Computed values

r2SCAN meta-GGA gives Nb3Hf5 [No. 6] a density of states within about 0.2 eV of the Fermi level of 1.026 states/eV per atom.
DFT (PBE) gives Ge2SbAsTe5 [P3m1] (+0.5% biaxial strain in the (0001) plane) a computed band gap of 0.2 eV.